Calculated properties

PET-OMAD-S (machine-learned potential) run on CaAg5Mg in I-4m2, No. 119 finished: atomic volume = 19 Å³/atom
r²SCAN run on BaCaZnAs2 in Cmc21 finished: atomic volume = 27 Å³/atom